We ran r2SCAN+D4 on the (11-20) surface of trigonal Hg3S2Se (space group P3m1) (8.4 Å film) (remark: doubtful: the cells may differ in a second way, such as a distortion that only some of them made, so their differences needn't come from the stated change) and found that its electron affinity is 4.7 eV.
When the (10-10) surface of γ-MnSe (10.8 Å film) is calculated with r²SCAN (remark: not the ground state), the electron affinity is 4.1 eV.
We ran optB88-vdW on a (11-20)-oriented film of Y2CF2 (about 7 Å thick (on the ordered crystal's own axes), with Sc for the outermost Y) and found that its electron affinity is 2.5 eV.
We ran HISS on the (100) surface of monoclinic Si (space group P21/m) (14.2 Å film, hydrogen-capped) and found that its electron affinity is 3.8 eV.
When the (100) surface of tetragonal ordered In0.2Al0.8Sb (space group I-4m2) (8.8 Å film) is calculated with GGA-PBEsol, the electron affinity is 4.2 eV.
We ran HSE on the (010) surface of monoclinic Cd3Hg2S2Te3 (space group Cm) (4.4 Å film) and found that its electron affinity is 3.5 eV.
We ran HSE on the (11-20) surface of trigonal In2Al2N3P (space group P3m1) (8.5 Å film) and found that its electron affinity is 3.9 eV.
When the (11-20) surface of rhombohedral RbLaSe2 (space group R-3m) (4.4 Å film) is calculated with HSEsol, the electron affinity is 1.9 eV.
We ran r2SCAN+D4+SOC on a free-standing 2D crystal of rhombohedral InTe (space group R-3m) (3 layers) and found that its electron affinity is 4.0 eV.
We ran r2SCAN+D3(BJ)-ATM on the (100) surface of YInV2O8 (space group I-4m2) (3.5 Å film) and found that its electron affinity is 4.8 eV.
When the (11-20) surface of rhombohedral Ga4AlAs3Sb2 (space group R3m) (8.3 Å film) is calculated with revTPSS, the electron affinity is 4.0 eV.
We ran HSE on the (110) surface of Ca2V2O7 (space group C2/m) (11.2 Å film) and found that its electron affinity is 2.8 eV.
When the (100) surface of NaMg2AlS4 (space group I-42m) (15.0 Å film) is calculated with HISS, the electron affinity is 3.5 eV.
We ran r²SCAN on the (101) surface of tetragonal Au2ZnAt4 (space group I-42m) (17.1 Å film) and found that its electron affinity is 4.1 eV.
When a free-standing 2D crystal of rhombohedral GeP (space group R3m) (3 layers) is calculated with PBEsol+D3 (remark: doubtful), the electron affinity is 4.7 eV.
When the (11-20) surface of InZnVF6 (space group P312) (8.0 Å film) is calculated with r²SCAN, the electron affinity is 4.4 eV.